First-principles data

MgAg2HfTe4 (I-42m, no. 121)
functional: PBEsol
directionally averaged hole effective mass (harmonic mean): 1.195 m₀
Hill shear modulus: 8.49 GPa
aggregate Young's modulus Y (VRH): 23.95 GPa
second-order elastic constant C11: 53.84 GPa
second-order elastic constant C12: 42.23 GPa
second-order elastic constant C13: 38.94 GPa

W3Ru (Immm)
functional: LDA
density of states within about 0.2 eV of the Fermi energy: 0.842 states/eV per atom
average v_F: 4.142 10⁵ m/s

MgRuO4 (Pnc2, no. 30), under biaxial strain of -0.8% in the (001) plane
functional: PBEsol
lowest ω_opt(Γ) (< 0 if imaginary): 161.0 cm⁻¹

BaCa2SeO6 (R-3), -1% biaxial strain in the (0001) plane
functional: PBEsol
ε(0): 13

LiFeHf2O6 (R3, no. 146)
functional: r²SCAN+rVV10
formation energy: -3.0 eV/atom

NaAgTiF6 (P312, no. 149)
functional: PBEsol
formation energy: -2.7 eV/atom

Hf2AlC (R-3m)
functional: r²SCAN+SOC
formation energy: -0.8 eV/atom

Zr3PtAl3Ge2 (P-62m, no. 189)
functional: mBEEF
formation energy: -0.8 eV/atom